Crystal  Symmetry  Case  Method  Remark  Result
quartz (SiO₂)  P3₂21  Y_Si defect, net spin 2 μB at charge +1 and 1 μB at charge 0  DD-r2SCAN  it has rearranged away from the named sites; the same atoms are lower as another defect; such values missed their lab check  PL band width W(0 K) for electron capture by the +1 state 0.63 eV; emission FWHM at 0 K for hole capture in charge state 0 0.62 eV
Mg-doped BaTiO₃ perovskite (1 Mg replacing Ba per 8 f.u.)  -  stress-free, space group P4mm, pseudocubic axes a ≤ b ≤ c  r2SCAN+rVV10  not checked against measurements; includes local shifts around the defects  mean Ti polar displacement along the a axis 0.000 Å; average polar displacement of Ti along b 0.000 Å; c component of the average Ti polar displacement 0.234 Å
the gas-phase reaction PCl3 + HF → PFCl2 + HCl  -  -  ωB97M-V//PBE0-D3(BJ)  not checked against measurements; the barrier from the reactants' complex may be much higher  single-step enthalpy barrier at 298 K from separated reactants 139.1 kJ/mol; one-step Gibbs activation energy at 298 K and 1 bar with respect to the free reactants 177 kJ/mol; one-step Gibbs activation energy at 500 K and 1 bar with respect to the free reactants 203 kJ/mol; one-step Gibbs activation energy at 700 K and 1 bar with respect to the free reactants 230 kJ/mol
single Zr adatom on a freestanding 1T-ZrSe₂ monolayer  -  -  r2SCAN+rVV10  such values missed their lab check  (0/-) charge transition level above the VBM 0.80 eV; (0/-) charge transition level below the CBM 0.04 eV; vacuum-aligned ε(0/-1) -5.19 eV; (-/2-) charge transition level above the VBM 1.05 eV; (-/2-) charge transition level below the CBM -0.21 eV; vacuum-aligned ε(-1/-2) -4.94 eV